[hybrid DFT (HSE06)] monoclinic HfO2 in P21/c, In on Hf's site next to Y on Hf's site (remark: the host may rearrange around In_Hf–Y_Hf(0)): binding energy (energy released on pairing) for In(Hf)× + Y(Hf)× ⇌ (In(Hf)–Y(Hf))× = 1.15 eV
[hybrid DFT (HSE06)] monoclinic zirconia in P2₁/c, #14, Si–Cl defect pair (Si(Zr)–Cl(O)) (remark: Cl_O–Si_Zr(+5) can rearrange into a lower defect; Cl_O–Si_Zr(+5) may not be converged; the host may rearrange around Cl_O–Si_Zr(+5); the host may rearrange around Cl_O(+3)): binding energy (energy released on pairing) for Cl(O)••• + Si(Zr)• + h⁺ ⇌ (Cl(O)–Si(Zr))••••• = 0.97 eV
[DFT (r2SCAN)] α-quartz SiO2 in P3221, F on O's site next to Zr on Si's site: binding energy (energy released on pairing) for F(O)• + Zr(Si)× ⇌ (F(O)–Zr(Si))• = 1.10 eV, binding energy (energy released on pairing) for F(O)′ + Zr(Si)× ⇌ (F(O)–Zr(Si))′ = 0.94 eV